First-principles data

rev-vdW-DF2 gives the reaction Mo(CH2CHCH2)4(g) + (CH3)2NNH2(g) → Mo(s) + 11/3 CH3CHCH2(g) + CH3NCH2(g) + HCN(g) (remark: this method missed its lab check, putting depositions too far uphill) a ZPE-uncorrected reaction energy (electronic energies only) of -0.12 eV, a ΔG_rxn (200 °C, each gas at 1 bar) of -3.89 eV, a ΔG_rxn (300 °C, each gas at 1 bar) of -4.61 eV and a ΔG_rxn (400 °C, each gas at 1 bar) of -5.32 eV.

rev-vdW-DF2 gives the reaction Ru(cymene)(tmm)(g) + 4 CH3CH2OH(g) → Ru(s) + 4 CH3CHO(g) + 7 C2H4(g) (cymene: p-cymene, tmm: trimethylenemethane) (remark: this method missed its lab check, putting depositions too far uphill) a ZPE-uncorrected reaction energy (electronic energies only) of 5.64 eV, a ΔG_rxn (200 °C, each gas at 1 bar) of -0.05 eV, a ΔG_rxn (300 °C, each gas at 1 bar) of -1.07 eV and a ΔG_rxn (400 °C, each gas at 1 bar) of -2.08 eV.

r2SCAN+rVV10//rev-vdW-DF2 predicts that the reaction Rh(MeCp)(chd)(g) + 24 H2O(g) → Rh(s) + 12 CO2(g) + 63/2 H2(g) (chd: 1,3-cyclohexadiene) (remark: this method missed its lab check, putting depositions too far uphill) has a ZPE-uncorrected reaction energy (electronic energies only) of 13.22 eV, a ΔG_rxn (200 °C, each gas at 1 bar) of -1.72 eV, a ΔG_rxn (300 °C, each gas at 1 bar) of -3.68 eV and a ΔG_rxn (400 °C, each gas at 1 bar) of -5.73 eV.